Simulation summary

Calculations on BaAuAs in P-6m2 with PET-OMat-S (machine-learned potential) yield a Voigt–Reuss–Hill shear modulus of 26.44 GPa, a Hill Young's modulus EH of 68.04 GPa, an elastic stiffness c11 of 108.3 GPa, an elastic stiffness c12 of 43.82 GPa, an elastic stiffness c13 of 27.61 GPa and an elastic stiffness c33 of 75.96 GPa.

Calculations on MgZn4STe4 in I-4 with PBE0-1/3 (remark: without LO-TO splitting) yield a top zone-centre optical mode of 281 cm-1.

With GGA-PBEsol, we obtain for Sc2SiTe in R3m (on the lattice of Sc2GeTe) a calculated band-gap energy of 0.00 eV.

With r²SCAN, we obtain for Ca2AsI in R3m a unit-cell parameter a of 4.350 angstrom, a cell length c of 23.22 angstrom, a ρ_calc of 3.691 g/cm3 and a ⟨dNN⟩ of 3.032 angstrom.